- (10-14)-oriented AgF₃Mg surface (space group R-3c, no. 167), top layer F, then AgMgF, from the bulk band edges: r2SCAN ionization potential (IP) 7.04 eV
- (0 0 1)-oriented Magnéli phase O₁₅Ti₈ surface, top layer O, then Ti₂O, from the bulk band edges: r2SCAN+U ionization potential (IP) 4.33 eV
- (0 0 1)-oriented BeCdGe₂P₄ surface (space group I-4, no. 82), top layer half a plane of P, then CdGe, from the bulk band edges: r2SCAN ionization potential (IP) 5.50 eV
- (0 0 1)-oriented AlO₆Ta₂ surface (space group P4₂/mnm, no. 136), top layer TaO₂, then AlO₂, from the bulk band edges: HSE06 ionization potential (IP) 5.58 eV